{"formula": "Au on InP(001)", "measured": "Au on InP: Schottky barrier for electrons 0.53 eV ((100) face, 300 K, n-type, chemically etched surface, C-V), Schottky barrier for holes 0.77 eV ((-1-1-1) face, 300 K, p-type, chemically etched surface, photoresponse)", "xc": "r2SCAN with HSE06 band edges", "remark": "this method failed a lab check: a barrier's change between two contacts on one III–V crystal; this method failed a lab check: a barrier's change between two nitrides or other such compounds on Si or Ge", "n-SBH [eV]": 0.410, "p-SBH [eV]": 0.926}
{"formula": "P213 PtAl(111) on P63/mmc Ru(0001), fit 2", "xc": "r2SCAN+rVV10", "interface separation energy [J m⁻²]": 3.99, "shortest interatomic distance across the interface [Å]": 2.47, "contact potential Vc [eV]": -0.384}